Simulation summary

crystal	symmetry	functional	result
Pb$_4$CdSTe$_4$	R3m	DFT (PBEsol)	hole eff. mass (directional harmonic avg.) 0.198 mₑ; G$_{Hill}$ 20.60 GPa; Hill Young's modulus E$_H$ 54.29 GPa; elastic modulus C$_{11}$ 76.17 GPa; elastic modulus C$_{12}$ 35.30 GPa
Ti-Ru-Al compound Ti$_2$RuAl$_3$	P3m1	vdW-DF-C09	atomic volume 15.9 Å^3/atom